Computed values

r2SCAN with semicore states predicts that an O atom (bonded to 2 In, 1 Ga and 1 Zn at 1.97 to 2.41 Å) in amorphous multicomponent oxide with In, Ga and Zn cations in a mole ratio of 2:3:1 (undefected host, quenched structure no. 4) (remark: such values missed their lab check; a learned potential made the glass) has a ¹⁷O quadrupole coupling constant (C_Q) of 5.67 MHz.